Crystal  Space group  System  Functional  Result
CuBi3O6  P2/m  (110) facet, 9.5 Å film  HSE06  mean distance to the nearest neighbour 2.016 Å; distance between the film's outermost nuclei 7.710 Å; shortest distance between two atoms 1.804 Å
Y2ZrSb3  I4/mmm  (110) facet, 12.0 Å film  r2SCAN  mean distance to the nearest neighbour 2.952 Å; distance between the film's outermost nuclei 9.564 Å; shortest distance between two atoms 2.789 Å
Sn2Ge3Se2Te3  R3m  (11-20) surface, 8.3 Å film  HSE06  mean distance to the nearest neighbour 2.719 Å; distance between the film's outermost nuclei 6.639 Å; shortest distance between two atoms 2.517 Å
ScAgSe2  P2_12_12_1  (001) facet, 13.1 Å film  HSE06  mean distance to the nearest neighbour 2.636 Å; distance between the film's outermost nuclei 12.69 Å; shortest distance between two atoms 2.507 Å
Mg4IrPtAl2  P-6m2  (11-20) surface, 6.5 Å film  r2SCAN  mean distance to the nearest neighbour 2.616 Å; distance between the film's outermost nuclei 4.763 Å; shortest distance between two atoms 2.381 Å
Np2Pt2In  P4/mbm  (100) facet, 3.8 Å film  PBEsol  mean distance to the nearest neighbour 2.751 Å; distance between the film's outermost nuclei 2.128 Å; shortest distance between two atoms 2.742 Å
PdAuIn2  P-3m1  (10-10) surface, 3.6 Å film  r2SCAN  mean distance to the nearest neighbour 2.663 Å; distance between the film's outermost nuclei 1.831 Å; shortest distance between two atoms 2.642 Å
Ti2Ag5  I4/mmm  (110) facet, 6.1 Å film  r2SCAN  mean distance to the nearest neighbour 2.814 Å; distance between the film's outermost nuclei 4.166 Å; shortest distance between two atoms 2.722 Å
Sc2ZrO  P63/mmc  (10-10) surface, 13.6 Å film  r2SCAN  mean distance to the nearest neighbour 2.414 Å; distance between the film's outermost nuclei 12.44 Å; shortest distance between two atoms 2.137 Å
Ag2CuSnSe4  I-4  (100) facet, 5.9 Å film  r2SCAN  mean distance to the nearest neighbour 2.460 Å; distance between the film's outermost nuclei 6.159 Å; shortest distance between two atoms 2.368 Å
Ni6Zn2N  Fm-3m  (111) facet, 4.2 Å film  r2SCAN  mean distance to the nearest neighbour 2.007 Å; distance between the film's outermost nuclei 2.467 Å; shortest distance between two atoms 1.846 Å
HfTa4Nb5  P4/mmm  (101) facet, 12.9 Å film  r2SCAN  mean distance to the nearest neighbour 2.770 Å; distance between the film's outermost nuclei 11.87 Å; shortest distance between two atoms 2.636 Å
LaVN2  P3_121  (10-10) facet, 6.4 Å film  PBEsol  mean distance to the nearest neighbour 1.959 Å; distance between the film's outermost nuclei 5.855 Å; shortest distance between two atoms 1.719 Å
LaLuO3  R-3  (0001) surface, 10.2 Å film  HSE06  mean distance to the nearest neighbour 2.226 Å; distance between the film's outermost nuclei 9.077 Å; shortest distance between two atoms 2.171 Å
WPd2  Immm  (100) surface, 5.5 Å film  r2SCAN  mean distance to the nearest neighbour 2.545 Å; distance between the film's outermost nuclei 4.180 Å; shortest distance between two atoms 2.448 Å
UBi2O6  P-3m1  (11-20) facet, 3.9 Å film  HSE06  mean distance to the nearest neighbour 2.088 Å; distance between the film's outermost nuclei 2.446 Å; shortest distance between two atoms 1.995 Å
V8Pt  -  (101)-oriented film, about 11 Å thick ({310} on the underlying cubic axes), with Cr for the outermost V  PBEsol  mean distance to the nearest neighbour 2.431 Å; height between the outermost atoms 9.897 Å; distance from a replaced site to the nearest atom of the rest of the film 2.252 Å
VW  P4/nmm  (100) facet, 9.2 Å film  r2SCAN  mean distance to the nearest neighbour 2.559 Å; distance between the film's outermost nuclei 7.473 Å; shortest distance between two atoms 2.470 Å
VMo3  -  (010)-oriented film, about 9 Å thick ({110} on the underlying cubic axes), with Ti for the outermost V  PBEsol  mean distance to the nearest neighbour 2.629 Å; height between the outermost atoms 6.562 Å; distance from a replaced site to the nearest atom of the rest of the film 2.688 Å
ScV2  I4/mmm  (110) facet, 9.0 Å film  r2SCAN  mean distance to the nearest neighbour 2.506 Å; distance between the film's outermost nuclei 7.188 Å; shortest distance between two atoms 2.316 Å
Sr2TiO3F2  P4/nmm  (100) facet, 5.6 Å film  HSE06  mean distance to the nearest neighbour 2.110 Å; distance between the film's outermost nuclei 5.520 Å; shortest distance between two atoms 1.687 Å
TaRh2  Cmcm  (001) facet, 5.8 Å film  r2SCAN  mean distance to the nearest neighbour 2.604 Å; distance between the film's outermost nuclei 4.012 Å; shortest distance between two atoms 2.576 Å
CaCoF4  I4_1/a  (101) facet, 9.4 Å film  HSE06  mean distance to the nearest neighbour 2.037 Å; distance between the film's outermost nuclei 8.625 Å; shortest distance between two atoms 1.968 Å
AgFeO2  C2/c  (001) facet, 9.9 Å film  PBEsol  mean distance to the nearest neighbour 1.933 Å; distance between the film's outermost nuclei 8.304 Å; shortest distance between two atoms 1.834 Å
ScAuSn  P6_3mc  (10-10) facet, 11.8 Å film  r2SCAN  mean distance to the nearest neighbour 2.773 Å; distance between the film's outermost nuclei 10.79 Å; shortest distance between two atoms 2.717 Å
HT-TiPtGe  -  (010) facet, 3.9 Å film  r2SCAN  mean distance to the nearest neighbour 2.523 Å; distance between the film's outermost nuclei 2.778 Å; shortest distance between two atoms 2.504 Å
GaAlBAs3  Imm2  (100) facet, 9.4 Å film  r2SCAN  mean distance to the nearest neighbour 2.262 Å; distance between the film's outermost nuclei 8.275 Å; shortest distance between two atoms 2.033 Å
ScSeS  C2/m  (001) facet, 10.1 Å film  HSE06  mean distance to the nearest neighbour 2.456 Å; distance between the film's outermost nuclei 8.350 Å; shortest distance between two atoms 2.369 Å
V4Cr2Mn3  P-3m1  (11-20) facet, 8.0 Å film  r2SCAN  mean distance to the nearest neighbour 2.377 Å; distance between the film's outermost nuclei 6.041 Å; shortest distance between two atoms 2.316 Å
Co2Cu5  C2/m  (100) facet, 8.2 Å film  PBEsol  mean distance to the nearest neighbour 2.404 Å; distance between the film's outermost nuclei 7.484 Å; shortest distance between two atoms 2.295 Å
IrSi  P2_1/c  (010) facet, 15.9 Å film  r2SCAN  mean distance to the nearest neighbour 2.393 Å; distance between the film's outermost nuclei 14.24 Å; shortest distance between two atoms 2.314 Å
TaMo5  P-3m1  (10-10) surface, 7.7 Å film  r2SCAN  mean distance to the nearest neighbour 2.579 Å; distance between the film's outermost nuclei 6.159 Å; shortest distance between two atoms 2.513 Å